DFT results

| formula | case | functional | remark | result |
|---|---|---|---|---|
| a free-standing (111) film of 5 cation layers cut from polar orthorhombic (Pca21) Hf0.5Zr0.5O2 | polar axis c, Hf and Zr in alternate planes, with 1 H2O taken up on each face per 45 Å² cell | one-shot HSE06 on r2SCAN+rVV10 orbitals and geometries | not checked against measurements; sensitive to the arrangement of H; the k-mesh can miss a band edge | ionization energy at the positive polar face 6.29 eV; ionization potential (IP) of the negative polar face 8.02 eV; electron affinity (positive polarization face) 1.79 eV; E_ea (negatively polarised face) 3.53 eV; calculated E_g (counting any surface states) 4.50 eV |
| unsupported 5-cation-layer (111) slab cleaved from ferroelectric o-ZrO2 (Pca21) | polar axis along c, under -1.5% biaxial strain, 1 OH⁻ adsorbed on the positive surface and 1 H⁺ on the negative surface per 44 Å² cell | r2SCAN+rVV10 | the same calculation in HSE06 missed its lab check; sensitive to the arrangement of H; the k-mesh can miss a band edge | bulk-based ionization potential (IP) of the positive polar face 6.81 eV; E_vac − E_VBM(bulk) at the negative polar surface 6.59 eV |
| a free-standing (-111) film of 5 cation layers cut from monoclinic (P21/c) HfO2 | in-plane lattice relaxed, with areas as cut, bare | r2SCAN+rVV10 | not checked against measurements; the k-mesh can miss a band edge | ionisation energy (mean of both faces) 6.89 eV; average electron affinity (EA) of the top and bottom surfaces 2.71 eV; calculated E_g (counting any surface states) 4.18 eV |